Calculated properties

Q: What does hybrid DFT (HSE06) give for Ge on Al's site next to S on N's site in wurtzite AlN [P63mc] (charge +1, spin 1/2, about Cs symmetry, nucleus: Ge with 3 N at 1.90 to 1.91 Å and 1 S at 2.34 Å, part of the defect and with the most spin) (remark: this charge is never the stable one; the isotropic part lacks core polarization)?
A: The isotropic component of the germanium-73 hyperfine tensor is -310 MHz and the ⁷³Ge axial hyperfine parameter b (defined by A∥ = a + 2b) is -17.5 MHz.

Q: What does PBE0-D3(BJ)/SMD//B3LYP-D4 give for OH⁻-mediated Si–Si scission of SiH3-SiH3 (a cluster representing silicon) in aqueous medium (no further explicit waters, etchant at 1 mol/L, associative path) (remark: this method missed its lab check; the change with temperature is unreliable; the vibrations don't confirm a saddle; with so few waters the barrier may be far off)?
A: The common logarithm of the transition-state theory (TST) rate per bond per second in 1 molar etchant at 80 °C is 7.6.

Task: estimate the DD-PBE0 on HSE06 geometries result for Al on C's site next to O on C's site in C [Fd-3m] (charge -2, spin 1/2, about C1 symmetry, nucleus: C with 4 C at 1.48 to 1.56 Å, 1.48 Å from the atom with the most spin).
Answer: ¹³C Fermi contact term a -22.1 MHz, ¹³C anisotropic hyperfine parameter b (A∥ = a + 2b) 1.62 MHz and local spin population from Voronoi analysis 0.004 electrons

Q: What does r2SCAN+rVV10 give for polar o-HfO2 with 18.8% of the cations replaced by Tb and 4.69% of the O sites left vacant as compensation (stress-free, one quasi-random Hf26Tb6O61 cell) (remark: not checked against measurements; the polar phase is strongly distorted)?
A: The K_VRH is 216 GPa and the shear modulus (Voigt–Reuss–Hill average) is 92 GPa.

Task: estimate the hybrid DFT (HSE06) result for an N atom (bonded to 1 Si at 1.88 Å and 3 Ga at 1.89 to 1.97 Å; bonded to the added Si; 1.6 Å into the GaN from the interface at the Ga face (0001) of GaN) at a Ga dangling bond (backed by three N) with Si in place of the Ga (charge 0; 0.6 Å into the GaN from the interface at the Ga face (0001) of GaN) in a stack of GaN with SiO2 films on its polar faces (remark: one small model of the interface).
Answer: net charge on N from ground-state IAO population analysis -0.90 e

Task: estimate the r2SCAN on r2SCAN+rVV10 geometries result for reacted EtCOOH (turned into C4H9O2 (with CH3 from the slab, on Si)) on a-SiO2 with 2.1 OSiMe3/nm² and 2.1 OH/nm² (coverage 0.69 per nm²) (remark: one small patch, and a learned potential made the glass; the surface is metastable, as it has a lower form; other products may be lower).
Answer: vacuum level (VL) shift due to the adsorbate, referenced to the adsorbate-free surface 0.13 eV

Task: estimate the hybrid DFT (HSE06) result for Ga on Mg's site next to a vacancy of O in MgO [Fm-3m] (charge 0, spin 1/2, about C4v symmetry, nucleus: O with 6 Mg at 2.10 to 2.12 Å, 3.5 Å from the atom with the most spin, mean of 4 alike).
Answer: isotropic ¹⁷O hyperfine constant A_iso -4.48 MHz, anisotropic ¹⁷O hyperfine coupling constant b (A∥ = a + 2b) -0.92 MHz, ¹⁷O C_Q -0.36 MHz, quadrupole asymmetry parameter 0.61, local spin population from Voronoi analysis 0.006 electrons and p-orbital spin population in the atom's PAW sphere 0.003 electrons

Task: estimate the r2SCAN+rVV10 on rescaled rev-vdW-DF2 geometries result for bulkward diffusion of F at C54-phase TiSi2(131) (Si/Ti termination) (axes a < b < c, the most weakly bound atom of an adsorbed layer of 5.4 F atoms/nm² (4 per cell), with the others left on the surface, from its most stable site on the surface to that up to 2.15 Å deep) (remark: not checked against measurements; the saddle leads to a state with a displaced host atom).
Answer: zero-point-exclusive overall barrier height 2.62 eV

Task: estimate the r2SCAN+rVV10//rev-vdW-DF2 result for the reaction Al(CH3CH(CH2)CH3)Cl* → Al(CH3CH(CH2)CH3)* + Cl* on Al/Cu-terminated η2-CuAl(001) (axes b < c < a) (remark: this method puts whole depositions too far uphill).
Answer: energy of reaction with all species adsorbed separately 0.23 eV

Q: What does r2SCAN molecular dynamics give for the recoil ejection of ZnCl from the surface of initially clean a-InGaZnO4 carrying 7.7 HCl per square nanometre (kick along the outward normal to the group ZnCl as a whole with ligands that it shared with its neighbours, which has 1 Zn-O, 2 Zn-Cl and 1 Cl-Zn bonds to the surface and whose Zn lies 0.91 Å below the highest atom, 1.16 nm² cell at 0 K, one trajectory after a recoil of 5.208 eV, the departing fragment being the kicked atoms with any ligands that hung on them, less any that have broken away) (remark: may be off, as the trajectory didn't conserve energy well; a learned potential made the glass)?
A: The inward force on the departing fragment at 17.8 fs is 2.55 eV/Å, the inward force on the departing fragment at 35.8 fs is 2.53 eV/Å, the inward force on the departing fragment at 59.8 fs is 2.05 eV/Å, the inward force on the departing fragment at 89.8 fs is 1.36 eV/Å, the inward force on the departing fragment at 130.3 fs is 0.11 eV/Å and the inward force on the departing fragment at 173.8 fs is 0.46 eV/Å.

Q: What does r2SCAN+rVV10 + harmonic transition-state theory on rescaled r2SCAN geometries and vibrations give for diffusion of interstitial chlorine in tungsten disilicide [I4/mmm, no. 139] (in the slowest direction, along [001]) (remark: not checked against measurements; most of the impurity would be trapped at vacancies, so a measured diffusivity would be lower)?
A: The log₁₀[D(100 °C)/(m² s⁻¹)] is -31.8, the log₁₀[D(400 °C)/(m² s⁻¹)] is -20.0, the log₁₀[D(800 °C)/(m² s⁻¹)] is -14.5, the apparent activation energy of the diffusion coefficient at 400 °C is 1.96 eV and the log10 D_0 (D_0 in m²/s, T = 400 °C) is -5.3.

Q: What does rev-vdW-DF2 give for an ordered monolayer of the alcohol C18H38O (R-OH → RO* + ½ H2, R = octadecyl) on clean Cu(100) single-crystal surface (5.26 molecules per nm², 2 per cell) (remark: not checked against measurements)?
A: The energy of reaction per attached molecule starting from the unfunctionalised substrate and the gas (negative if downhill) is -1.87 eV, the energy change per unit area on reaction of the gas with the uncoated surface (negative if energy is released) is -9.8 eV/nm² and the φ (uncoated substrate) is 4.83 eV.

Task: estimate the ωB97M-V/SMD//B3LYP-D4 result for the aqueous cleavage of the Si-O bond of Si(OH)2-O in the ring Si(OH)2O(SiH2O)3 (a cluster model of SiO2) by H2PO4⁻ (3 further explicit waters, etchant at 1 mol/L, associative path) (remark: this method missed its lab check).
Answer: ΔG of the reactant complex vs. separated reactants (25 °C) 8.4 kJ mol⁻¹, activation free energy from the separated reactants to the first transition state (Si–O bond formation) at 25 °C 40.4 kJ mol⁻¹, Gibbs free energy of the first intermediate (adduct) relative to the separated reactants at 25 °C 36.4 kJ mol⁻¹, TS2 free energy referenced to the free reactants (H-transfer step, T = 25 °C) 68.5 kJ mol⁻¹, Gibbs free energy of the second intermediate (adduct) relative to the separated reactants at 25 °C 65.3 kJ mol⁻¹ and relative Gibbs energy of the post-reaction complex (25 °C, separated reactants as zero) 6.8 kJ mol⁻¹

Q: What does hybrid DFT (HSE06) give for O_i near the a-ZrO2/a-Al2O3 interface (5.3 Å into the amorphous ZrO2 from interface 1, bonded to 1 O + 2 Zr at charge +2, bonded to 3 Zr at charge -2) (remark: one site in one model; not converged with the cell's size; its depth differs with its charge; this method missed its lab check)?
A: The Fermi level above the amorphous ZrO2 VBM at which charge states 0 and -2 have equal formation energy is 1.72 eV, the trap level (0/-2) below E_C of a-ZrO2 is 3.35 eV, the Fermi level above the amorphous Al2O3 VBM at which charge states 0 and -2 have equal formation energy is 1.74 eV and the trap level (0/-2) below E_C of a-Al2O3 is 3.70 eV.

Task: estimate the r2SCAN-D4//ωB97X-D3(BJ) result for gaseous Ni(SiCl3)Cp (remark: a ground state's spin is unsure).
Answer: ΔE_ST (singlet minus triplet) -21.8 kJ mol⁻¹

Q: What does r2SCAN+rVV10 give for ZrCl4 adsorbed on fluorinated bixbyite Y2O3(111), with 9.3 F per nm² (coverage 0.52 per nm², intact) (remark: one of several forms of this termination)?
A: The net Bader charge of the adsorbate is -0.26 e and the adsorption-induced vacuum level shift is 0.80 eV.

Q: What does DFT-PBEsol give for (Nd, Ta) co-doped anatase TiO2 (1 Nd_Ti + 1 Ta_Ti in 16 f.u.) (lowest arrangement found, stress-free, space group P1, the ideal anatase cell's axes a ≤ b) (remark: not checked against measurements)?
A: The a-axis length is 3.778 Å, the unit-cell dimension b is 3.803 Å, the unit-cell dimension c is 9.936 Å, the cell volume divided by the number of formula units is 35.69 Å3 and the maximum deviation of the cell angles from 90° is 0.6 degrees.

Task: estimate the DFT (r2SCAN) result for MoP [P-6m2] (WC-type structure, in shear on (0001) along [2-1-10], other stresses relaxed).
Answer: length of the most stretched Mo–P bond at 17.5% shear strain 2.689 Å and length of the most stretched Mo–P bond at 21% shear strain 2.745 Å

Task: estimate the RPBE on rescaled PBEsol geometries result for the surface step with line direction [010] on the (100) plane of tungsten [Im-3m, no. 229] (unreconstructed, one layer high, from the vicinal (701) surface with terraces 11.1 Å wide) (remark: rough, as it depends on the slab's thickness; such dipoles came out smaller than the few measured ones).
Answer: step dipole moment per repeat unit (positive when it reduces the work function) 0.021 D

Task: estimate the ωB97M-V//r2SCAN+rVV10 result for the ligand transfer F* + GaCl3 → Cl* + GaFCl2, which hands Cl to a top Zn atom (originally bonded to 5 F) on ZnF2 (110) surface (1.65 nm² cell) (remark: not checked against measurements).
Answer: energy of the lowest-energy bound state located relative to the separated reactants -2.31 eV and ΔE from the most strongly bound state found to the isolated products 2.38 eV

Task: estimate the r2SCAN+rVV10 result for zinc blende Al0.75Sc0.25N with C on 2.08% of the anion sites and O on 2.08% of the anion sites (stress-free, one quasi-random Al36Sc12CN46O cell).
Answer: V per cation 22.67 Å3

Task: estimate the PBEsol ΔSCF on r2SCAN+rVV10 geometries result for a surface Ru atom (bonded to 9 Ru, and to 2 C of the adsorbate; level with the adsorbate-free surface's top heavy atom) beside intact adsorbed HfCp2Me2 on uncovered (0001) face of ruthenium (coverage 0.99 per nm²) (remark: its lab check passed, but had no case like this; partly dissociated, with a bond stretched by over 18%).
Answer: Ru 3d5/2 core-level binding energy relative to E_F (calibrated against one experimental peak) 279.81 eV and Ru 3d5/2 core-level shift with respect to the substrate line -0.18 eV

Task: estimate the transition-state theory with Eckart tunneling on r2SCAN-D4//ωB97X-D3(BJ) result for the gas-phase oxidative addition Pt(acac)2 + CH4 → PtH(acac)2(CH3) (acac: acetylacetonate) (remark: the same calculation in ωB97M-V missed its lab check on rates; may be far slower at low pressure).
Answer: decadic logarithm of the reaction rate constant in cm³ per molecule per second at 100 °C in the high-pressure limit -33.8, decadic logarithm of the reaction rate constant in cm³ per molecule per second at 200 °C in the high-pressure limit -29.0, decadic logarithm of the reaction rate constant in cm³ per molecule per second at 300 °C in the high-pressure limit -25.9 and decadic logarithm of the reaction rate constant in cm³ per molecule per second at 400 °C in the high-pressure limit -23.7

Task: estimate the DFT-PBEsol result for S migration by the interstitial mechanism in zinc-blende AlAs [F-43m] (path: the lowest for long-range travel, charge 0) (remark: not checked against measurements).
Answer: lowest principal component of the activation elastic dipole tensor, transition state minus the orientation average of the ground state (positive if the crystal expands) -3.9 eV, intermediate principal component of the activation elastic dipole, saddle point minus orientation-averaged ground state (positive if it expands the crystal) 3.9 eV and largest principal value of the saddle-point elastic dipole tensor relative to the orientationally averaged ground-state dipole tensor (positive for lattice expansion) 4.1 eV